Simulation summary

formula & symmetry & system & method & remark & result \\
\hline
(120)-oriented Sc4O4SeS2 surface & Pc & - & r2SCAN & perhaps lowered by a distortion & surface formation energy 0.70 J/m^2 \\
Ti4AlC3 & P63/mmc & - & G0W0@r2SCAN & - & G0W0 electron lifetime at 2 eV 8.7 fs; electron IMFP at 2 eV (G0W0) 2.3 nm; electron IMFP at 5 eV (G0W0) 0.5 nm; hot-hole lifetime at 2 eV (G0W0) 11.4 fs; hole IMFP at 2 eV (G0W0) 3.8 nm \\
PdSnF6 & R-3 & - & r2SCAN & - & K_0 26 GPa \\
Sc5S7 & C2/m & wavelength: 633, thickness: 10 & PBEsol, for the best-conducting or the mean polarisation & above a zero of ε1 at 0.95 eV that is too damped to count & lowest plasmon excitation energy (polarization-averaged or polarized along the best-conducting direction) 18.97 eV \\